Crystal, Space group, Functional, Result
YPtZn, I4mm, MACE-MPA-0 (machine-learned potential), C44 6.40 GPa; VRH Poisson's ratio 0.404; aggregate compressional wave velocity V_P 3.468 km/s; isotropic aggregate V_S 1.393 km/s; θ_D from the mean sound velocity 173.7 K
HfSiO4, I41/amd, MACE-MPA-0 (machine-learned potential), C44 105.4 GPa; VRH Poisson's ratio 0.292; aggregate compressional wave velocity V_P 7.264 km/s; isotropic aggregate V_S 3.934 km/s; θ_D from the mean sound velocity 587.6 K
trigonal Rh3Co7, P3m1, SevenNet-l3i5 (machine-learned potential), C44 59.12 GPa; VRH Poisson's ratio 0.339
hexagonal MgLaTl, P-62m, PET-OMat-S (machine-learned potential), C44 40.06 GPa
rhombohedral Y2ClF, R3m, PET-MAD-S 1.6 (machine-learned potential), C44 23.14 GPa; VRH Poisson's ratio 0.288; aggregate compressional wave velocity V_P 4.663 km/s; isotropic aggregate V_S 2.546 km/s; θ_D from the mean sound velocity 294.0 K
trigonal GeSi3C3Sn, P3m1, PET-MAD-S 1.6 (machine-learned potential), C44 84.73 GPa; VRH Poisson's ratio 0.243; Vickers hardness (empirical model) 13.58 GPa
Be3ZnSTe3, R3m, MACE-MPA-0+D3(BJ) (machine-learned potential), C44 31.79 GPa
trigonal Hf2Zr2CN3, P-3m1, MACE-MPA-0 (machine-learned potential), C44 104.1 GPa; VRH Poisson's ratio 0.262; aggregate compressional wave velocity V_P 6.577 km/s; isotropic aggregate V_S 3.733 km/s; θ_D from the mean sound velocity 535.9 K